DFT results

Formula	Symmetry	System	Method	net magnetization [μB/atom]	lab value
rhombohedral LaFeO3 (lanthanum iron oxide)	R-3c	+−+− spin arrangement	DFT (r2SCAN)	0.00	LaFeO3 (orthorhombic perovskite, Pnma): saturation moment per atom = 0.0088 μB (single crystal, in a saturating field, weak ferromagnetic moment of canted antiferromagnet, bulk)